compound, case, theory, remark, result
amorphous ternary oxide containing indium and gallium in a mole ratio of 3 to 1, "In atom (bonded to 6 O; 3.82 Å from the defect) at an O vacancy (charge +2; the missing O was bonded to 1 In and 2 Ga; nearest metals Ga at 2.0 Å, Ga at 2.1 Å, In at 2.2 Å, Ga at 3.2 Å and In at 3.2 Å)", HSE06 on r²SCAN geometries, "such values missed their lab check, which had only other elements; a learned potential made the glass", QCC C_Q for In-115 235 MHz
CH3C(C)C(C)(CH3)O* → CH3C(C)C(CH3)O* + C* on Ru(0001), -, rev-vdW-DF2, this method missed its lab check, energy barrier for the surface reaction from the adsorbed initial state 0.77 eV